Relaxed structures from a DFT study of Ru(tmm)(CO)3 adsorbed on Ru(10-15) precovered with 8.9 NH per nm²

They can include metastable forms and reference structures, such as a clean host or a free molecule. Learned potentials proposed many of the starting structures, and made any amorphous part.

A slab (C7H21N15O3Ru101), relaxed in rev-vdW-DF2 with the first 50 atoms held:
147
Lattice="14.2115 0 0 -6.4626 11.9131 0 0 0 27.5" pbc="T T F"
Ru 7.378 0.919 6
Ru 6.086 3.301 6
Ru 4.793 5.684 6
Ru 3.501 8.067 6
Ru 2.208 10.449 6
Ru 0.273 0.148 6.134
Ru -1.02 2.53 6.134
Ru -2.312 4.913 6.134
Ru -3.605 7.296 6.134
Ru -4.897 9.678 6.134
Ru 4.793 1.058 6.803
Ru 3.501 3.441 6.803
Ru 2.208 5.824 6.803
Ru 0.916 8.206 6.803
Ru -0.377 10.589 6.803
Ru 11.899 0.287 6.937
Ru 10.607 2.67 6.937
Ru 9.314 5.053 6.937
Ru 8.022 7.435 6.937
Ru 6.729 9.818 6.937
Ru 2.208 1.198 7.607
Ru 0.916 3.581 7.607
Ru -0.377 5.963 7.607
Ru -1.669 8.346 7.607
Ru -2.962 10.729 7.607
Ru 9.314 0.427 7.741
Ru 8.022 2.81 7.741
Ru 6.729 5.192 7.741
Ru 5.437 7.575 7.741
Ru 4.144 9.957 7.741
Ru -0.377 1.338 8.41
Ru -1.669 3.72 8.41
Ru -2.962 6.103 8.41
Ru -4.254 8.485 8.41
Ru -5.547 10.868 8.41
Ru 6.729 0.567 8.544
Ru 5.437 2.949 8.544
Ru 4.144 5.332 8.544
Ru 2.852 7.714 8.544
Ru 1.559 10.097 8.544
Ru 11.25 1.477 9.214
Ru 9.957 3.86 9.214
Ru 8.665 6.242 9.214
Ru 7.372 8.625 9.214
Ru 6.08 11.008 9.214
Ru 4.144 0.706 9.348
Ru 2.852 3.089 9.348
Ru 1.559 5.471 9.348
Ru 0.267 7.854 9.348
Ru -1.026 10.237 9.348
Ru 8.687 1.632 10
Ru 7.379 4.005 9.973
Ru 6.093 6.365 9.987
Ru 4.794 8.756 10
Ru 3.508 11.143 10.003
Ru 1.536 0.832 10.142
Ru 0.259 3.213 10.142
Ru -1.014 5.606 10.146
Ru -2.304 7.984 10.099
Ru -3.614 10.405 10.113
Ru 6.09 1.757 10.793
Ru 4.81 4.138 10.805
Ru 3.497 6.513 10.797
Ru 2.187 8.878 10.764
Ru 0.906 11.283 10.782
Ru 13.159 0.968 10.937
Ru 11.852 3.341 10.931
Ru 10.575 5.746 10.916
Ru 9.298 8.125 10.902
Ru 7.99 10.522 10.915
Ru 3.48 1.875 11.527
Ru 2.203 4.241 11.623
Ru -0.425 9.032 11.638
Ru 10.56 1.099 11.739
Ru 0.904 6.638 11.656
Ru -1.7 11.398 11.66
Ru 9.344 3.489 11.765
Ru 6.765 8.28 11.814
Ru 5.439 10.641 11.836
Ru 8.052 5.903 11.86
Ru -3.022 9.179 12.292
Ru 1.025 2.09 12.428
Ru 2.831 10.744 12.447
Ru 8.003 1.199 12.546
Ru -0.285 4.492 12.469
Ru -1.623 6.884 12.463
Ru 4.023 8.422 12.455
Ru -4.138 11.647 12.511
Ru 6.713 3.587 12.593
Ru 5.302 5.98 12.637
N 8.374 4.429 13.23
Ru 11.297 4.635 13.182
N 6.937 6.873 13.225
Ru 10.012 7.045 13.223
Ru 12.461 2.212 13.304
Ru 1.551 8.655 13.322
Ru 8.727 9.397 13.257
N 6.627 9.697 13.276
Ru 0.387 10.998 13.266
Ru 5.497 1.42 13.39
Ru 4.211 3.759 13.388
Ru 7.321 11.732 13.372
N 2.25 3.297 13.52
Ru 2.871 6.3 13.538
N -0.503 8.274 13.538
N 0.905 5.808 13.587
N -2.384 11.871 13.575
N -0.002 1.61 14.066
N -1.3 3.976 14.11
N -2.614 6.328 14.147
N -3.82 8.774 14.118
H 1.728 3.853 14.217
H 8.651 4.553 14.214
H 0.322 6.359 14.235
H 7.248 7.064 14.189
H 6.214 9.4 14.164
N -5.154 11.137 14.181
N 7.152 0.713 14.343
N 5.811 3.114 14.346
H -1.046 8.775 14.26
H -2.28 11.155 14.311
Ru 4.496 11.81 14.329
N 4.428 5.505 14.394
C 11.014 2.036 14.638
H 4.719 8.966 14.631
H 0.332 1.78 15.023
H -1.043 4.189 15.084
H -2.264 6.508 15.097
H -3.556 8.973 15.092
C 4.014 9.667 15.134
C 2.693 8.918 15.184
H -4.849 11.297 15.151
C 6.251 11.533 15.245
H 7.482 0.913 15.294
H 6.154 3.287 15.298
H 4.814 5.659 15.335
O 10.413 2.781 15.357
C 2.772 7.445 15.412
C 1.436 9.549 15.375
H 1.411 10.622 15.552
C 9.918 0.153 15.83
H 0.643 8.986 15.88
H 1.896 7.068 15.965
H 3.693 7.172 15.954
H 4.396 9.737 16.171
O 6.715 11.33 16.319
O 9.273 0.329 16.784

A slab (C7H21N15O3Ru101), relaxed in rev-vdW-DF2 with the first 50 atoms held:
147
Lattice="14.2115 0 0 -6.4626 11.9131 0 0 0 27.5" pbc="T T F"
Ru 7.378 0.919 6
Ru 6.086 3.301 6
Ru 4.793 5.684 6
Ru 3.501 8.067 6
Ru 2.208 10.449 6
Ru 0.273 0.148 6.134
Ru -1.02 2.53 6.134
Ru -2.312 4.913 6.134
Ru -3.605 7.296 6.134
Ru -4.897 9.678 6.134
Ru 4.793 1.058 6.803
Ru 3.501 3.441 6.803
Ru 2.208 5.824 6.803
Ru 0.916 8.206 6.803
Ru -0.377 10.589 6.803
Ru 11.899 0.287 6.937
Ru 10.607 2.67 6.937
Ru 9.314 5.053 6.937
Ru 8.022 7.435 6.937
Ru 6.729 9.818 6.937
Ru 2.208 1.198 7.607
Ru 0.916 3.581 7.607
Ru -0.377 5.963 7.607
Ru -1.669 8.346 7.607
Ru -2.962 10.729 7.607
Ru 9.314 0.427 7.741
Ru 8.022 2.81 7.741
Ru 6.729 5.192 7.741
Ru 5.437 7.575 7.741
Ru 4.144 9.957 7.741
Ru -0.377 1.338 8.41
Ru -1.669 3.72 8.41
Ru -2.962 6.103 8.41
Ru -4.254 8.485 8.41
Ru -5.547 10.868 8.41
Ru 6.729 0.567 8.544
Ru 5.437 2.949 8.544
Ru 4.144 5.332 8.544
Ru 2.852 7.714 8.544
Ru 1.559 10.097 8.544
Ru 11.25 1.477 9.214
Ru 9.957 3.86 9.214
Ru 8.665 6.242 9.214
Ru 7.372 8.625 9.214
Ru 6.08 11.008 9.214
Ru 4.144 0.706 9.348
Ru 2.852 3.089 9.348
Ru 1.559 5.471 9.348
Ru 0.267 7.854 9.348
Ru -1.026 10.237 9.348
Ru 8.69 1.626 10.026
Ru 7.377 4.015 9.992
Ru 6.086 6.37 9.982
Ru 4.798 8.751 9.993
Ru 3.503 11.144 9.998
Ru 1.562 0.853 10.124
Ru 0.261 3.218 10.132
Ru -1.014 5.61 10.139
Ru -2.299 7.994 10.11
Ru -3.587 10.398 10.111
Ru 6.088 1.746 10.791
Ru 4.801 4.133 10.81
Ru 3.497 6.505 10.807
Ru 2.189 8.889 10.781
Ru 0.917 11.291 10.803
Ru 13.161 0.967 10.931
Ru 11.876 3.351 10.921
Ru 10.581 5.753 10.893
Ru 9.312 8.132 10.896
Ru 7.998 10.516 10.912
Ru 3.482 1.813 11.574
Ru 10.587 1.112 11.715
Ru 9.354 3.519 11.747
Ru 2.231 4.243 11.667
Ru 0.901 6.653 11.652
Ru -0.388 9.036 11.669
Ru 8.056 5.887 11.826
Ru 6.767 8.274 11.813
Ru 5.443 10.628 11.807
Ru -1.712 11.423 11.763
Ru -3.043 9.176 12.31
Ru 1.009 2.053 12.416
Ru -0.289 4.509 12.417
Ru 4.055 8.418 12.447
Ru 2.861 10.77 12.443
Ru -4.32 11.574 12.375
Ru 6.751 3.595 12.476
Ru -1.611 6.887 12.485
Ru 8.14 1.226 12.554
Ru 5.338 5.927 12.609
Ru 11.246 4.656 13.207
N 6.955 6.831 13.213
Ru 12.466 2.227 13.304
N 9.171 4.914 13.309
Ru 10.006 6.985 13.263
Ru 8.692 9.386 13.278
N 6.558 9.667 13.297
Ru 0.345 11.028 13.282
Ru 5.51 1.395 13.438
Ru 4.115 3.768 13.412
Ru 2.897 6.219 13.404
Ru 1.6 8.665 13.407
Ru 7.266 11.702 13.403
N 2.14 3.318 13.5
N -0.483 8.238 13.539
N 0.907 5.768 13.553
N -1.557 11.449 13.787
N 7.209 2.344 13.941
N -1.301 4.006 14.031
N -0.015 1.59 14.058
N -3.855 8.736 14.106
H 1.626 3.842 14.226
H 8.695 4.657 14.184
N -2.571 6.348 14.194
H 0.362 6.35 14.205
H 7.29 7.003 14.173
H -1.025 8.769 14.236
H 6.101 9.354 14.161
N -5.155 11.136 14.186
Ru 10.872 0.106 14.318
N 4.475 5.503 14.383
H -2.253 11.105 14.462
N 4.421 2.329 14.721
H 7.47 2.437 14.931
H 0.309 1.777 15.016
C 11.53 1.994 15.041
H -1.073 4.224 15.012
H -3.571 8.89 15.082
H 4.635 9.325 15.07
H 3.606 1.878 15.162
H -2.244 6.527 15.153
C 2.535 9.328 15.221
C 1.225 9.942 15.187
H -4.897 11.266 15.173
H 4.839 5.645 15.334
C 3.847 10.059 15.321
H 1.209 11.052 15.268
C 6.154 11.544 15.255
C 2.491 7.88 15.355
C 9.554 0.632 15.495
H 3.449 7.406 15.586
H 0.432 9.46 15.772
H 1.651 7.449 15.914
O 11.454 2.575 16.075
O 8.787 1.003 16.294
O 6.572 11.247 16.324
H 4.009 10.305 16.386

A slab (C7H21N15O3Ru101), relaxed in rev-vdW-DF2 with the first 50 atoms held:
147
Lattice="14.2115 0 0 -6.4626 11.9131 0 0 0 27.5" pbc="T T F"
Ru 7.378 0.919 6
Ru 6.086 3.301 6
Ru 4.793 5.684 6
Ru 3.501 8.067 6
Ru 2.208 10.449 6
Ru 0.273 0.148 6.134
Ru -1.02 2.53 6.134
Ru -2.312 4.913 6.134
Ru -3.605 7.296 6.134
Ru -4.897 9.678 6.134
Ru 4.793 1.058 6.803
Ru 3.501 3.441 6.803
Ru 2.208 5.824 6.803
Ru 0.916 8.206 6.803
Ru -0.377 10.589 6.803
Ru 11.899 0.287 6.937
Ru 10.607 2.67 6.937
Ru 9.314 5.053 6.937
Ru 8.022 7.435 6.937
Ru 6.729 9.818 6.937
Ru 2.208 1.198 7.607
Ru 0.916 3.581 7.607
Ru -0.377 5.963 7.607
Ru -1.669 8.346 7.607
Ru -2.962 10.729 7.607
Ru 9.314 0.427 7.741
Ru 8.022 2.81 7.741
Ru 6.729 5.192 7.741
Ru 5.437 7.575 7.741
Ru 4.144 9.957 7.741
Ru -0.377 1.338 8.41
Ru -1.669 3.72 8.41
Ru -2.962 6.103 8.41
Ru -4.254 8.485 8.41
Ru -5.547 10.868 8.41
Ru 6.729 0.567 8.544
Ru 5.437 2.949 8.544
Ru 4.144 5.332 8.544
Ru 2.852 7.714 8.544
Ru 1.559 10.097 8.544
Ru 11.25 1.477 9.214
Ru 9.957 3.86 9.214
Ru 8.665 6.242 9.214
Ru 7.372 8.625 9.214
Ru 6.08 11.008 9.214
Ru 4.144 0.706 9.348
Ru 2.852 3.089 9.348
Ru 1.559 5.471 9.348
Ru 0.267 7.854 9.348
Ru -1.026 10.237 9.348
Ru 8.691 1.632 9.994
Ru 7.379 4.002 9.968
Ru 6.09 6.361 9.993
Ru 4.798 8.756 9.998
Ru 3.508 11.141 10.003
Ru 1.54 0.85 10.11
Ru 0.262 3.218 10.145
Ru -1.015 5.606 10.143
Ru -2.304 7.986 10.105
Ru -3.595 10.4 10.1
Ru 6.089 1.751 10.802
Ru 4.808 4.13 10.803
Ru 3.497 6.507 10.799
Ru 2.186 8.882 10.773
Ru 0.919 11.273 10.786
Ru 13.161 0.974 10.933
Ru 11.858 3.337 10.929
Ru 10.577 5.748 10.913
Ru 9.297 8.119 10.902
Ru 8.003 10.517 10.908
Ru 3.47 1.836 11.565
Ru 2.21 4.239 11.632
Ru -0.423 9.032 11.637
Ru 10.566 1.102 11.735
Ru 0.899 6.639 11.653
Ru -1.739 11.403 11.709
Ru 9.349 3.489 11.762
Ru 6.762 8.281 11.815
Ru 5.452 10.638 11.829
Ru 8.058 5.906 11.858
Ru -3.041 9.188 12.3
Ru 1.027 2.086 12.431
Ru 2.862 10.745 12.444
Ru -4.295 11.588 12.355
Ru 8.07 1.185 12.535
Ru -0.291 4.491 12.468
Ru -1.627 6.878 12.466
Ru 4.025 8.416 12.457
Ru 6.729 3.607 12.574
Ru 5.289 5.959 12.643
N 8.39 4.437 13.23
Ru 11.295 4.635 13.18
N 6.924 6.864 13.22
Ru 10.013 7.044 13.224
Ru 12.455 2.213 13.311
Ru 1.542 8.656 13.307
Ru 8.716 9.403 13.277
N 6.624 9.693 13.282
Ru 0.326 11.034 13.269
Ru 5.59 1.424 13.417
Ru 4.223 3.7 13.384
Ru 7.325 11.729 13.378
N 2.246 3.307 13.517
Ru 2.852 6.305 13.526
N -0.518 8.267 13.528
N 0.894 5.809 13.585
N -1.613 11.491 13.742
N -0.005 1.61 14.069
N -1.303 3.977 14.111
N -3.833 8.768 14.13
H 1.735 3.869 14.217
H 8.662 4.555 14.216
N -2.618 6.326 14.152
H 0.312 6.36 14.233
H 7.233 7.055 14.185
H -1.057 8.795 14.231
H 6.202 9.402 14.167
N -5.114 11.16 14.167
N 7.275 0.775 14.343
N 5.857 3.137 14.336
Ru 4.5 11.812 14.335
N 4.388 5.471 14.389
H -2.306 11.137 14.409
H 4.681 8.944 14.531
C 11.01 2.038 14.646
H 0.329 1.784 15.025
H -1.046 4.194 15.084
H -2.268 6.506 15.102
H -3.557 8.96 15.102
C 4.009 9.655 15.076
H -4.843 11.316 15.147
C 2.68 8.926 15.165
C 6.261 11.529 15.243
H 7.568 0.953 15.31
H 6.213 3.338 15.278
H 4.763 5.63 15.335
O 10.403 2.779 15.363
C 2.751 7.454 15.4
C 1.435 9.576 15.363
H 1.426 10.651 15.524
C 9.977 0.133 15.878
H 3.671 7.176 15.943
H 0.635 9.031 15.874
H 1.872 7.082 15.952
H 4.442 9.682 16.096
O 6.718 11.323 16.32
O 9.369 0.294 16.859

A slab (C7H21N15O3Ru101), relaxed in rev-vdW-DF2 with the first 50 atoms held:
147
Lattice="14.2115 0 0 -6.4626 11.9131 0 0 0 27.5" pbc="T T F"
Ru 7.378 0.919 6
Ru 6.086 3.301 6
Ru 4.793 5.684 6
Ru 3.501 8.067 6
Ru 2.208 10.449 6
Ru 0.273 0.148 6.134
Ru -1.02 2.53 6.134
Ru -2.312 4.913 6.134
Ru -3.605 7.296 6.134
Ru -4.897 9.678 6.134
Ru 4.793 1.058 6.803
Ru 3.501 3.441 6.803
Ru 2.208 5.824 6.803
Ru 0.916 8.206 6.803
Ru -0.377 10.589 6.803
Ru 11.899 0.287 6.937
Ru 10.607 2.67 6.937
Ru 9.314 5.053 6.937
Ru 8.022 7.435 6.937
Ru 6.729 9.818 6.937
Ru 2.208 1.198 7.607
Ru 0.916 3.581 7.607
Ru -0.377 5.963 7.607
Ru -1.669 8.346 7.607
Ru -2.962 10.729 7.607
Ru 9.314 0.427 7.741
Ru 8.022 2.81 7.741
Ru 6.729 5.192 7.741
Ru 5.437 7.575 7.741
Ru 4.144 9.957 7.741
Ru -0.377 1.338 8.41
Ru -1.669 3.72 8.41
Ru -2.962 6.103 8.41
Ru -4.254 8.485 8.41
Ru -5.547 10.868 8.41
Ru 6.729 0.567 8.544
Ru 5.437 2.949 8.544
Ru 4.144 5.332 8.544
Ru 2.852 7.714 8.544
Ru 1.559 10.097 8.544
Ru 11.25 1.477 9.214
Ru 9.957 3.86 9.214
Ru 8.665 6.242 9.214
Ru 7.372 8.625 9.214
Ru 6.08 11.008 9.214
Ru 4.144 0.706 9.348
Ru 2.852 3.089 9.348
Ru 1.559 5.471 9.348
Ru 0.267 7.854 9.348
Ru -1.026 10.237 9.348
Ru 8.66 1.635 10.005
Ru 7.387 3.985 10.005
Ru 6.087 6.395 10.027
Ru 4.792 8.766 10.008
Ru 3.509 11.146 10.027
Ru 1.562 0.834 10.113
Ru 0.256 3.225 10.109
Ru -1.035 5.604 10.116
Ru -2.326 7.984 10.109
Ru -3.617 10.383 10.114
Ru 6.093 1.765 10.803
Ru 4.783 4.134 10.796
Ru 3.482 6.53 10.803
Ru 2.201 8.89 10.801
Ru 0.902 11.288 10.797
Ru 13.177 0.977 10.927
Ru 11.886 3.374 10.941
Ru 10.602 5.74 10.941
Ru 9.298 8.129 10.928
Ru 8.034 10.525 10.937
Ru 3.446 1.891 11.587
Ru 2.131 4.24 11.563
Ru 0.877 6.644 11.588
Ru -0.456 9.007 11.562
Ru -1.704 11.389 11.588
Ru 10.644 1.107 11.865
Ru 9.318 3.511 11.887
Ru 8.026 5.935 11.865
Ru 6.757 8.262 11.864
Ru 5.441 10.688 11.864
Ru -0.298 4.452 12.348
Ru -1.601 6.853 12.347
Ru -4.16 11.621 12.341
Ru 0.976 2.074 12.364
Ru -2.899 9.216 12.364
Ru 5.35 5.992 12.468
Ru 2.77 10.749 12.468
Ru 7.902 1.139 12.668
Ru 6.555 3.623 12.669
Ru 3.97 8.323 12.668
N 9.549 2.046 13.247
N 8.216 4.504 13.247
Ru 11.361 4.621 13.226
N 5.632 9.221 13.225
Ru 12.661 2.2 13.281
Ru 4.105 3.762 13.323
Ru 2.817 6.173 13.336
Ru 10.04 7.03 13.28
Ru 1.537 8.523 13.334
Ru 8.778 9.338 13.272
Ru 0.225 10.919 13.325
Ru 7.445 11.797 13.273
N 11.792 0.223 13.372
Ru 5.462 1.42 13.356
N 7.908 7.38 13.373
N -5.093 11.114 14.041
N -1.196 3.965 14.082
N -2.498 6.366 14.082
N 0.158 1.624 14.162
H 9.878 2.197 14.21
H 8.523 4.699 14.21
H 7.436 7.105 14.243
N -3.724 8.777 14.162
H 5.977 9.411 14.177
H 4.84 11.892 14.241
N 6.976 0.642 14.417
N 5.634 3.115 14.417
N 3.067 7.834 14.432
N 3.343 4.898 14.701
N 0.75 9.656 14.701
H -4.662 11.348 14.943
H -0.762 4.161 14.992
H -2.099 6.623 14.993
H 0.539 1.845 15.09
H -3.332 8.977 15.091
H 7.275 0.819 15.383
H 5.944 3.27 15.383
H 3.345 7.986 15.407
H 3.848 5.155 15.56
H 1.236 9.935 15.564
O 6.045 6.713 16.021
O 3.674 10.979 15.975
H 8.191 9.642 16.403
H 7.295 11.255 16.373
C 5.838 7.693 16.599
C 4.391 10.293 16.567
C 7.499 10.322 16.905
Ru 5.63 9.293 17.638
C 7.347 10.263 18.329
H 12.527 0.113 18.394
H 8.172 8.249 18.462
C 4.345 8.593 18.885
C 7.462 8.952 18.9
C 6.282 11.065 18.862
O 3.601 8.187 19.666
H 6.037 10.982 19.922
H 7.246 8.816 19.961

A slab (C7H21N15O3Ru101), relaxed in rev-vdW-DF2 with the first 50 atoms held:
147
Lattice="14.2115 0 0 -6.4626 11.9131 0 0 0 27.5" pbc="T T F"
Ru 7.378 0.919 6
Ru 6.086 3.301 6
Ru 4.793 5.684 6
Ru 3.501 8.067 6
Ru 2.208 10.449 6
Ru 0.273 0.148 6.134
Ru -1.02 2.53 6.134
Ru -2.312 4.913 6.134
Ru -3.605 7.296 6.134
Ru -4.897 9.678 6.134
Ru 4.793 1.058 6.803
Ru 3.501 3.441 6.803
Ru 2.208 5.824 6.803
Ru 0.916 8.206 6.803
Ru -0.377 10.589 6.803
Ru 11.899 0.287 6.937
Ru 10.607 2.67 6.937
Ru 9.314 5.053 6.937
Ru 8.022 7.435 6.937
Ru 6.729 9.818 6.937
Ru 2.208 1.198 7.607
Ru 0.916 3.581 7.607
Ru -0.377 5.963 7.607
Ru -1.669 8.346 7.607
Ru -2.962 10.729 7.607
Ru 9.314 0.427 7.741
Ru 8.022 2.81 7.741
Ru 6.729 5.192 7.741
Ru 5.437 7.575 7.741
Ru 4.144 9.957 7.741
Ru -0.377 1.338 8.41
Ru -1.669 3.72 8.41
Ru -2.962 6.103 8.41
Ru -4.254 8.485 8.41
Ru -5.547 10.868 8.41
Ru 6.729 0.567 8.544
Ru 5.437 2.949 8.544
Ru 4.144 5.332 8.544
Ru 2.852 7.714 8.544
Ru 1.559 10.097 8.544
Ru 11.25 1.477 9.214
Ru 9.957 3.86 9.214
Ru 8.665 6.242 9.214
Ru 7.372 8.625 9.214
Ru 6.08 11.008 9.214
Ru 4.144 0.706 9.348
Ru 2.852 3.089 9.348
Ru 1.559 5.471 9.348
Ru 0.267 7.854 9.348
Ru -1.026 10.237 9.348
Ru 8.681 1.605 9.993
Ru 7.385 4.016 10.009
Ru 6.084 6.386 10.011
Ru 4.801 8.776 10.019
Ru 3.492 11.163 9.989
Ru 1.555 0.852 10.144
Ru 0.267 3.242 10.12
Ru -1.018 5.62 10.13
Ru -3.615 10.384 10.131
Ru -2.315 7.993 10.152
Ru 3.474 6.517 10.734
Ru 6.076 1.778 10.776
Ru 4.785 4.158 10.796
Ru 2.181 8.915 10.784
Ru 0.907 11.304 10.816
Ru 13.178 0.98 10.927
Ru 11.906 3.37 10.935
Ru 10.562 5.748 10.889
Ru 9.313 8.138 10.946
Ru 7.996 10.503 10.893
Ru 3.457 1.92 11.568
Ru -0.412 9.04 11.639
Ru -1.691 11.494 11.627
Ru 2.199 4.266 11.665
Ru 0.888 6.621 11.656
Ru 10.593 1.133 11.845
Ru 9.315 3.544 11.83
Ru 8.077 5.879 11.838
Ru 6.759 8.329 11.845
Ru 5.462 10.649 11.855
Ru -0.333 4.376 12.334
Ru 0.921 2.11 12.351
Ru -2.843 9.217 12.413
Ru 6.622 3.649 12.469
Ru -1.575 6.774 12.484
Ru 4.048 8.337 12.485
Ru -4.191 11.673 12.466
Ru 7.843 1.25 12.627
Ru 5.327 5.983 12.622
Ru 2.772 10.693 12.645
N 9.492 2.123 13.199
Ru 12.611 2.286 13.226
Ru 11.347 4.568 13.226
N 6.998 6.843 13.187
N 4.399 11.615 13.235
Ru 7.497 11.735 13.22
Ru 10.079 6.897 13.253
Ru 1.546 8.535 13.295
Ru 8.726 9.421 13.258
Ru 4.178 3.781 13.359
N 9.167 4.978 13.352
Ru 2.852 6.127 13.37
N 6.607 9.746 13.367
N 3.975 0.014 13.455
Ru 5.387 1.427 13.457
N 0.146 7.047 13.536
Ru 0.35 10.942 13.451
N -1.147 9.543 13.579
N 4.436 7.148 14.035
H 9.86 2.32 14.148
N -3.871 8.663 14.067
C -0.007 1.564 14.219
H 8.695 4.707 14.228
N -2.477 6.255 14.214
H 0.278 6.297 14.228
H 7.297 7.037 14.153
H -0.967 8.754 14.219
H 6.114 9.466 14.225
N -5.09 11.155 14.195
H -2.355 11.232 14.208
H 4.719 11.781 14.2
N 7.039 0.774 14.391
N 1.935 10.117 14.424
N 11.675 3.194 14.64
Ru 1.609 4.032 14.607
H 4.673 7.285 15.027
H -3.446 8.873 14.979
O 0.742 1.942 15.143
H -4.758 11.439 15.127
H -2.097 6.404 15.158
H 7.392 0.939 15.343
H 6.109 3.923 15.334
C 5.045 4.187 15.338
C 2.372 5.837 15.259
H 2.293 10.293 15.37
C 4.627 1.761 15.474
C 4.119 3.14 15.625
H 11.982 3.395 15.6
H 3.855 1.012 15.695
C 0.186 4.56 15.662
H 4.836 5.191 15.709
H 5.502 1.595 16.124
C 2.831 3.394 16.273
O 2.513 6.375 16.315
O -0.642 4.94 16.398
H 2.339 2.489 16.642
H 2.859 4.181 17.032

A slab (C7H21N15O3Ru101), relaxed in rev-vdW-DF2 with the first 50 atoms held:
147
Lattice="14.2115 0 0 -6.4626 11.9131 0 0 0 27.5" pbc="T T F"
Ru 7.378 0.919 6
Ru 6.086 3.301 6
Ru 4.793 5.684 6
Ru 3.501 8.067 6
Ru 2.208 10.449 6
Ru 0.273 0.148 6.134
Ru -1.02 2.53 6.134
Ru -2.312 4.913 6.134
Ru -3.605 7.296 6.134
Ru -4.897 9.678 6.134
Ru 4.793 1.058 6.803
Ru 3.501 3.441 6.803
Ru 2.208 5.824 6.803
Ru 0.916 8.206 6.803
Ru -0.377 10.589 6.803
Ru 11.899 0.287 6.937
Ru 10.607 2.67 6.937
Ru 9.314 5.053 6.937
Ru 8.022 7.435 6.937
Ru 6.729 9.818 6.937
Ru 2.208 1.198 7.607
Ru 0.916 3.581 7.607
Ru -0.377 5.963 7.607
Ru -1.669 8.346 7.607
Ru -2.962 10.729 7.607
Ru 9.314 0.427 7.741
Ru 8.022 2.81 7.741
Ru 6.729 5.192 7.741
Ru 5.437 7.575 7.741
Ru 4.144 9.957 7.741
Ru -0.377 1.338 8.41
Ru -1.669 3.72 8.41
Ru -2.962 6.103 8.41
Ru -4.254 8.485 8.41
Ru -5.547 10.868 8.41
Ru 6.729 0.567 8.544
Ru 5.437 2.949 8.544
Ru 4.144 5.332 8.544
Ru 2.852 7.714 8.544
Ru 1.559 10.097 8.544
Ru 11.25 1.477 9.214
Ru 9.957 3.86 9.214
Ru 8.665 6.242 9.214
Ru 7.372 8.625 9.214
Ru 6.08 11.008 9.214
Ru 4.144 0.706 9.348
Ru 2.852 3.089 9.348
Ru 1.559 5.471 9.348
Ru 0.267 7.854 9.348
Ru -1.026 10.237 9.348
Ru 8.688 1.605 9.992
Ru 7.385 4.012 10.014
Ru 6.081 6.381 10.004
Ru 4.801 8.772 10.009
Ru 3.487 11.168 10.003
Ru 1.557 0.875 10.15
Ru 0.265 3.235 10.116
Ru -1.02 5.607 10.146
Ru -3.61 10.378 10.135
Ru -2.319 7.99 10.157
Ru 3.475 6.511 10.736
Ru 6.077 1.77 10.761
Ru 4.782 4.149 10.788
Ru 2.178 8.911 10.786
Ru 0.912 11.3 10.803
Ru 13.206 1.003 10.942
Ru 11.913 3.354 10.936
Ru 10.57 5.749 10.89
Ru 9.314 8.126 10.937
Ru 8.025 10.497 10.886
Ru 3.447 1.883 11.6
Ru -0.417 9.048 11.627
Ru -1.723 11.487 11.575
Ru 2.204 4.277 11.667
Ru 0.887 6.615 11.663
Ru 9.322 3.542 11.837
Ru 8.077 5.869 11.841
Ru 6.762 8.32 11.84
Ru 5.458 10.636 11.839
Ru 10.608 1.135 11.868
Ru -0.361 4.34 12.357
Ru -2.86 9.267 12.418
Ru -4.23 11.622 12.382
Ru 6.618 3.613 12.471
Ru -1.576 6.78 12.483
Ru 4.066 8.353 12.479
Ru 7.853 1.235 12.613
Ru 0.945 2.087 12.557
Ru 5.364 5.985 12.602
Ru 2.733 10.69 12.638
N 9.487 2.119 13.208
Ru 11.37 4.572 13.207
N 7.023 6.85 13.189
Ru 8.711 9.407 13.24
N 4.366 11.565 13.208
Ru 7.457 11.744 13.17
Ru 5.394 1.406 13.348
Ru 12.603 2.182 13.313
Ru 4.192 3.775 13.323
N 9.159 4.982 13.35
Ru 2.899 6.17 13.347
Ru 10.087 6.895 13.261
Ru 1.54 8.539 13.299
N 6.591 9.709 13.347
Ru 0.295 10.961 13.418
N 0.12 7.084 13.538
N -1.193 9.599 13.53
N 4.489 7.159 14.022
H 9.875 2.335 14.149
N -3.877 8.675 14.065
N -5.085 11.143 14.13
H 4.79 11.767 14.143
H 8.703 4.709 14.233
N -2.463 6.25 14.217
H 0.244 6.335 14.232
H 7.317 7.043 14.157
H -1.043 8.855 14.231
H 6.096 9.473 14.218
N 6.999 0.785 14.369
Ru 1.618 4.066 14.412
N 1.882 10.131 14.42
N 12.882 0.707 14.6
C 1.248 2.09 14.597
N 11.575 3.232 14.614
H 4.752 7.295 15.007
H -3.465 8.905 14.978
H -4.769 11.386 15.076
H 6.196 3.745 15.25
C 2.282 6.038 15.186
H -2.08 6.41 15.158
H 7.331 0.93 15.331
C 4.493 1.708 15.312
C 5.156 4.094 15.275
H 3.633 1.029 15.367
H 2.232 10.317 15.366
C 4.141 3.127 15.543
H 13.245 0.865 15.551
O 1.187 1.383 15.559
H 11.841 3.402 15.593
C 0.209 4.367 15.597
H 5.03 5.108 15.662
H 5.278 1.374 16.011
C 2.887 3.537 16.174
O 2.299 6.54 16.261
O -0.599 4.592 16.412
H 2.378 2.739 16.714
H 2.988 4.434 16.789
